Calculated properties

Formula & Space group & Functional & Result \\
\hline
ottemannite (Sn2S3) & Pnma & PBEsol0 & lowest optical phonon at the zone centre (negative if imaginary) 30.96 cm⁻¹ \\
tetragonal Nb$_2$Ru & I4/mmm, No. 139 & DFT (PBEsol) & lowest optical phonon at the zone centre (negative if imaginary) 145.2 cm⁻¹; resistivity from phonons at 300 K (in the basal plane) 33.65 μΩ cm; resistivity from phonons at 300 K (along c) 43.29 μΩ cm; electron-phonon coupling constant λ 1.208; electrons' mean free path at 300 K 3.067 nm \\